DFT results

compound  theory  remark  BDE at 0 K [eV]
gas-phase dissociation TeHPh → TePh + H  ωB97M-V//ωB97X-D3(BJ)  not checked against measurements  2.60